Calculated properties

gaseous Y(EtCp)3, name: tris(ethylcyclopentadienyl)yttrium | G0W0@ωB97X-D3(BJ)//ωB97X-D3(BJ) (remark: not checked against measurements) | IE of occupied level 13, numbered from the top with degenerate levels merged: 16.4 eV | IE of occupied level 14, numbered from the top with degenerate levels merged: 17.1 eV | IE of occupied level 15, numbered from the top with degenerate levels merged: 17.7 eV | IE of occupied level 16, numbered from the top with degenerate levels merged: 20.2 eV | IE of occupied level 17, numbered from the top with degenerate levels merged: 21.9 eV | IE of occupied level 18, numbered from the top with degenerate levels merged: 24.5 eV
gaseous GeMe3(acac), name: (acetylacetonato)trimethylgermane | G0W0@ωB97X-D3(BJ)//ωB97X-D3(BJ) | IE of occupied level 13, numbered from the top with degenerate levels merged: 14.3 eV | IE of occupied level 14, numbered from the top with degenerate levels merged: 14.6 eV | IE of occupied level 15, numbered from the top with degenerate levels merged: 15.0 eV | IE of occupied level 16, numbered from the top with degenerate levels merged: 15.4 eV | IE of occupied level 17, numbered from the top with degenerate levels merged: 16.1 eV | IE of occupied level 18, numbered from the top with degenerate levels merged: 18.2 eV
gaseous OSiMe3, name: trimethylsiloxyl radical | G0W0@ωB97X-D3(BJ)//ωB97X-D3(BJ) (remark: not checked against measurements) | IE of occupied level 13, numbered from the top with degenerate levels merged: 14.9 eV | IE of occupied level 14, numbered from the top with degenerate levels merged: 15.0 eV | IE of occupied level 15, numbered from the top with degenerate levels merged: 16.1 eV | IE of occupied level 16, numbered from the top with degenerate levels merged: 22.4 eV | IE of occupied level 17, numbered from the top with degenerate levels merged: 23.2 eV | IE of occupied level 18, numbered from the top with degenerate levels merged: 28.5 eV
gaseous TaF3Cl, name: chlorotrifluorotantalum | G0W0@ωB97X-D3(BJ)//ωB97X-D3(BJ) (remark: not checked against measurements) | IE of occupied level 13, numbered from the top with degenerate levels merged: 37.0 eV
gaseous TaCl4(NEt2), name: tetrachloro(diethylamido)tantalum | G0W0@ωB97X-D3(BJ)//ωB97X-D3(BJ) (remark: not checked against measurements) | IE of occupied level 13, numbered from the top with degenerate levels merged: 15.2 eV | IE of occupied level 14, numbered from the top with degenerate levels merged: 15.4 eV | IE of occupied level 15, numbered from the top with degenerate levels merged: 17.0 eV | IE of occupied level 16, numbered from the top with degenerate levels merged: 17.5 eV | IE of occupied level 17, numbered from the top with degenerate levels merged: 19.8 eV | IE of occupied level 18, numbered from the top with degenerate levels merged: 21.8 eV
gaseous Mo(NtBu)Me, name: (tert-butylimido)(methyl)molybdenum | G0W0@ωB97X-D3(BJ)//ωB97X-D3(BJ) (remark: not checked against measurements) | IE of occupied level 13, numbered from the top with degenerate levels merged: 13.3 eV | IE of occupied level 14, numbered from the top with degenerate levels merged: 13.9 eV | IE of occupied level 15, numbered from the top with degenerate levels merged: 15.2 eV | IE of occupied level 16, numbered from the top with degenerate levels merged: 15.4 eV | IE of occupied level 17, numbered from the top with degenerate levels merged: 17.6 eV | IE of occupied level 18, numbered from the top with degenerate levels merged: 21.0 eV
gaseous V(NtBu)Cl3, name: (tert-butylimido)trichlorovanadium | G0W0@ωB97X-D3(BJ)//ωB97X-D3(BJ) (remark: not checked against measurements) | IE of occupied level 13, numbered from the top with degenerate levels merged: 16.4 eV | IE of occupied level 14, numbered from the top with degenerate levels merged: 18.6 eV | IE of occupied level 15, numbered from the top with degenerate levels merged: 23.1 eV | IE of occupied level 16, numbered from the top with degenerate levels merged: 23.9 eV | IE of occupied level 17, numbered from the top with degenerate levels merged: 24.5 eV | IE of occupied level 18, numbered from the top with degenerate levels merged: 27.8 eV
gaseous HfEt(NMe2)2, name: bis(dimethylamido)(ethyl)hafnium | G0W0@ωB97X-D3(BJ)//ωB97X-D3(BJ) (remark: not checked against measurements) | IE of occupied level 13, numbered from the top with degenerate levels merged: 14.7 eV | IE of occupied level 14, numbered from the top with degenerate levels merged: 15.0 eV | IE of occupied level 15, numbered from the top with degenerate levels merged: 15.4 eV | IE of occupied level 16, numbered from the top with degenerate levels merged: 15.4 eV | IE of occupied level 17, numbered from the top with degenerate levels merged: 16.0 eV | IE of occupied level 18, numbered from the top with degenerate levels merged: 19.4 eV
gaseous SiMe2(tBu), name: (tert-butyl)dimethylsilicon | G0W0@ωB97X-D3(BJ)//ωB97X-D3(BJ) (remark: not checked against measurements) | IE of occupied level 13, numbered from the top with degenerate levels merged: 18.3 eV | IE of occupied level 14, numbered from the top with degenerate levels merged: 22.1 eV | IE of occupied level 15, numbered from the top with degenerate levels merged: 22.6 eV | IE of occupied level 16, numbered from the top with degenerate levels merged: 25.2 eV
gaseous Ir(CO)(NO), name: carbonyl(nitrosyl)iridium | G0W0@ωB97X-D3(BJ)//ωB97X-D3(BJ) (remark: not checked against measurements) | IE of occupied level 13, numbered from the top with degenerate levels merged: 36.8 eV
gaseous GeH3(NEt2), name: (diethylamino)germane | G0W0@ωB97X-D3(BJ)//ωB97X-D3(BJ) | IE of occupied level 13, numbered from the top with degenerate levels merged: 19.8 eV
gaseous Mo(EtCp)(NO), name: (ethylcyclopentadienyl)(nitrosyl)molybdenum | G0W0@ωB97X-D3(BJ)//ωB97X-D3(BJ) (remark: not checked against measurements; a ground state's spin is unsure) | IE of occupied level 13, numbered from the top with degenerate levels merged: 13.8 eV | IE of occupied level 14, numbered from the top with degenerate levels merged: 14.1 eV | IE of occupied level 15, numbered from the top with degenerate levels merged: 14.2 eV | IE of occupied level 16, numbered from the top with degenerate levels merged: 14.3 eV | IE of occupied level 17, numbered from the top with degenerate levels merged: 14.4 eV | IE of occupied level 18, numbered from the top with degenerate levels merged: 14.5 eV